Simulation summary

r2SCAN ΔSCF on HSE06 geometries run on SiO2/Si(001) stack compressed biaxially by 1.5%, Si atom (bonded to 1 O at 1.65 Å and 3 Si at 2.35 to 2.54 Å; 1.4 Å from the defect's centre; 0.9 Å into the Si from the interface) at an O vacancy (charge 0; 0.4 Å into the Si from the interface) in a stack (remark: atoms' shifts narrowly missed their lab check; one small model of the interface; the frozen core made Si's shifts 12% too large in test molecules) finished: ΔBE (Si 2p, same atom, with defect minus without) = -0.60 eV